Simulation summary

ordered Mg0.75Zn0.25O (Pmmm), at 16 GPa / HSE / calculated electronic band gap: 5.42 eV
CdMg3S3Se (R3m) / WC (remark: doubtful: it includes the strain energy of another functional's geometry) / formation energy: -1.17 eV atom⁻¹
Cu3Au-type PtNi3, +1% biaxial strain in the (001) plane / LDA / DOS near E_F (about ±0.2 eV): 1.704 states/eV per atom / ⟨v_F⟩: 2.492 10⁵ m/s / spin polarisation in the vicinity of the Fermi level: -62.44 % / maximum site-projected spin moment: 0.705 μ_B
Cu2SiO3 (Cmc21), -0.8% biaxial strain in the (100) plane / rVV10 / calculated direct gap E_g,dir: 1.224 eV